With HSE06, we obtain for a thin film exposing the (100) face of Au$_4$BaSr (~7 Å thick ({11-20} of the parent hexagonal lattice), outermost Au replaced by Cu) a calculated energy band gap of 0.00 eV.

With HSEsol, we obtain for a thin film exposing the (010) face of Ni$_2$P$_3$V$_4$ (~10 Å thick ({10-10} of the parent hexagonal lattice), outermost V replaced by Nb) a calculated energy band gap of 0.00 eV.

Calculations on O$_4$SiSr$_2$(010) (Fddd) (10.2 Å thick) with r2SCAN yield a calculated energy band gap of 3.08 eV.

Calculations on MgSbZr(100) (P4/nmm) (10.8 Å thick) with LDA yield a calculated energy band gap of 0.00 eV.

Calculations on Pt$_3$Ti$_2$Zn$_2$ (R-3m) with HSE06 yield a calculated energy band gap of 0.00 eV.

Calculations on Co$_6$CuTi$_5$(001) (Immm) (18.1 Å thick) with HSE06 yield a calculated energy band gap of 0.00 eV.

With HSE06, we obtain for Cu$_3$Zn(111) (Pm-3m) (6.3 Å thick) a calculated energy band gap of 0.00 eV.

With HSE03, we obtain for Cl$_6$PdTl$_2$(111) (Fm-3m) (11.2 Å thick) a calculated energy band gap of 2.26 eV.